Formula  Case  Theory  Remark  Result
reaction Ru(cymene)(chd)* → Ru(cyclo[C(CH(CH2)(CH3))CHCHC(CH3)CHCH])(chd)* + H* on Ru(10-15)  chd: 1,3-cyclohexadiene, cymene: p-cymene  harmonic transition-state theory on rev-vdW-DF2  this method missed its lab check on barriers  log10 of the forward rate constant in s⁻¹ at 200 °C 6.4; log10 of the forward rate constant in s⁻¹ at 300 °C 7.4; log10 of the forward rate constant in s⁻¹ at 400 °C 8.2; lg(k_rev/s⁻¹) at 300 °C, site-normalised, unit coverages 7.5; log10 of the fraction of gas-phase collisions with the surface that lead to reaction at 300 °C 0.0
the reaction CH3C(CH3)N* → CH3C(CH2)N* + H* on Mo(110)  -  harmonic transition-state theory on rev-vdW-DF2  this method missed its lab check on barriers  log10 of the forward rate constant in s⁻¹ at 200 °C 8.2; log10 of the forward rate constant in s⁻¹ at 300 °C 8.9; log10 of the forward rate constant in s⁻¹ at 400 °C 9.5; lg(k_rev/s⁻¹) at 300 °C, site-normalised, unit coverages 2.7